Computed values

- beta-calcium chromite, (100)-oriented surface, Ca-terminated, with O beneath: r2SCAN+U filled surface-state position with respect to the VB maximum 0.71 eV, E_CBM − ESS (lowest unoccupied surface state) 1.04 eV, azimuthally averaged tensile surface stress -1.0 N/m
- NiO (Fm-3m), (110) surface, ending in NiO over NiO: r2SCAN+U filled surface-state position with respect to the VB maximum 0.72 eV, E_CBM − ESS (lowest unoccupied surface state) 1.21 eV, azimuthally averaged tensile surface stress 2.4 N/m